First-principles data

| Crystal | Symmetry | Case | Method | Remark | Result |
|---|---|---|---|---|---|
| TmNi4Au | F-43m | neutral Au-on-Tm antisite defect, 24-atom cell | DFT (PBEsol) | - | N(E) within ~0.4 eV of E_F 2.000 states/eV per atom; degree of spin polarisation around E_F -51.12 %; maximum site-projected spin moment 1.554 μB |
| Ti3Au2In | P4/mmm | - | r2SCAN meta-GGA | - | a-axis lattice constant 2.954 Å; unit cell dimension c 12.20 Å |
| La2Pt4Zn3Al | P-4m2 | neutral La-on-Pt antisite defect (site 2 of 3), 30-atom cell | optB86b-vdW | - | N(E) within ~0.4 eV of E_F 0.637 states/eV per atom |
| Hf4Ru3Ir | I4/mmm | (100) surface, 6.8 Å film | HSE06 hybrid DFT | - | calculated band gap E_g 0.00 eV |
| MgZn5S3Te3 | P3m1 | I substituting for S (next to 4 Zn), 1 in 9 | PET-OMAD-S+D3(BJ) (machine-learned potential) | - | substitution energy 0.74 eV |
| TiNbMo | P3m1 | - | HSE06 hybrid DFT | - | N(E) within ~0.2 eV of E_F 0.824 states/eV per atom; average band velocity magnitude at E_F 4.289 10⁵ m/s |
| Sc5Ag4In | P4/mmm | - | PET-OMAD-S (machine-learned potential) | - | elastic stiffness constant C44 51.94 GPa; isotropic Poisson ratio (VRH) 0.333; longitudinal wave velocity of the polycrystalline aggregate 4.357 km s⁻¹; transverse sound velocity v_t of the polycrystalline aggregate 2.182 km s⁻¹; elastic Debye temperature θ_D 269.4 K |
| Na2Ti6O13 | C2/m | Pb substituting for Na, 1 in 4 | r²SCAN+rVV10 | - | total magnetic moment per cell 1 μB; maximum site-projected spin moment 0.154 μB |
| CrAg8 | I4/mmm | neutral Ag vacancy (next to 10 Ag and 2 Cr), 27-atom cell, Cr-rich | DFT (PBEsol) | - | formation energy E_f 1.28 eV |
| Zr3RhPd2Al3 | P-62m | - | DFT (PBEsol) | - | compression modulus 149 GPa |
| CaF2 | Pnma | Ce substituting for Ca, 1 in 8 | r2SCAN meta-GGA | - | total magnetic moment per cell 2 μB; maximum site-projected spin moment 1.585 μB |
| K8Na3Tl13 | R-3m | - | HSE06 hybrid DFT | doubtful: it includes the strain energy of another functional's geometry | formation energy from the elements -0.15 eV per atom |
| Ti3AuH3 | Pm-3n | Ga substituting for Au, 1 in 4 | PBEsol+SOC | - | substitution energy 0.27 eV |
| Ba4SrInGa5 | P-6m2 | Si substituting for Ga (3-fold site), 1 in 20 | DFT (PBEsol) | - | substitution energy 0.17 eV |
| Ti12NiAl3 | P4/mmm | Ge substituting for Al (site 2 of 2), 1 in 6 | HSE06 hybrid DFT | - | substitution energy -0.70 eV |
| SiGe | P-4m2 | - | HSE06 hybrid DFT | - | a-axis lattice constant 3.927 Å; unit cell dimension c 11.11 Å |
| TaVO5 | Pnma | Ge substituting for O (site 3 of 4), 1 in 20 | DFT (PBEsol) | doubtful: differences from other cells or methods may come from unequal k-meshes, smearings or other settings | maximum site-projected spin moment 0.812 μB |
| Cs3RbOBr2 | Immm | - | r2SCAN meta-GGA | doubtful | directional harmonic mean hole mass ⟨1/m_h*⟩⁻¹ 1.005 m₀ |
| HfWTi2O8 | P-4m2 | - | HSE06 hybrid DFT | - | N(E) within ~0.4 eV of E_F 0.151 states/eV per atom |
| YAg8Al4 | C2/m | Tl substituting for Al, 1 in 8 | r2SCAN meta-GGA | - | substitution energy 1.32 eV |
| Hf5Te4 | I4/m | Mn substituting for Hf (13-fold site), 1 in 15 | optB88-vdW | - | N(E) within ~0.4 eV of E_F 0.631 states/eV per atom; degree of spin polarisation around E_F 2.25 %; total magnetic moment per cell 2.936 μB; maximum site-projected spin moment 3.608 μB |
| Ta2O5 | Cmmm | Mg substituting for Ta, 1 in 8 | DFT (PBEsol) | doubtful | substitution energy 7.63 eV |
| AlB2-type CrB2 | P6/mmm | Ga substituting for Cr, 1 in 8 | rMS-RPBEl | - | N(E) within ~0.4 eV of E_F 0.361 states/eV per atom; degree of spin polarisation around E_F 42.13 %; total magnetic moment per cell 13.07 μB; maximum site-projected spin moment 2.048 μB |
| Zr3Ir2PdAl3(10-10) | P-62m | 12.3 Å film | r²SCAN+SOC | doubtful: it includes the strain energy of another functional's geometry | surface formation energy 2.27 J/m² |
| Cs3Cl2Br(11-20) | P-3m1 | 12.4 Å film | HISS | - | ionization potential 6.46 eV |
| Na5CuO2S | P4/mmm | Mg substituting for Cu, 1 in 4 | WC | doubtful: it includes the strain energy of another functional's geometry | substitution energy -0.63 eV |
| W2Se3Te | P1 | - | TASK | - | calculated maximum bandgap in the neighbourhood of the Fermi energy 1.258 eV; calculated occupied-unoccupied gap 1.258 eV |
| B5P2As2Sb | Imm2 | - | LC-ωPBE | - | calculated maximum bandgap in the neighbourhood of the Fermi energy 5.538 eV; calculated occupied-unoccupied gap 5.538 eV |
| SrMg6Ge2 | P4/mmm | Bi substituting for Ge, 1 in 8 | PBEsol+D3(BJ) | doubtful: it includes the strain energy of another functional's geometry | substitution energy 0.34 eV |
| Cd3ZnS2Te2(11-20) | P3m1 | 8.5 Å film | PBEsol+D3(BJ) | doubtful: it includes the strain energy of another functional's geometry | surface formation energy 0.53 J/m² |
| Hg2SSe | I-42d | - | Stillinger-Weber (force field) | - | VRH shear modulus G 21.31 GPa; Young's modulus (Voigt–Reuss–Hill average) 57.10 GPa; elastic stiffness constant C11 80.66 GPa; elastic stiffness constant C12 48.62 GPa; elastic stiffness constant C13 48.76 GPa; elastic stiffness constant C33 80.75 GPa |
| CeRuSi3 | I4mm | (100) surface, 10.4 Å film | HSE06 hybrid DFT | - | vacuum work function 4.14 eV |